DFT results

Within r²SCAN+D4, hexagonal TiSe in P6̄m2, no. 187 is found to have a mass density of 6.22 g cm⁻³, a signed distance to the hull of all other phases (positive above) of -37 meV per atom and a density of states at the Fermi level of 0.17 per eV per atom.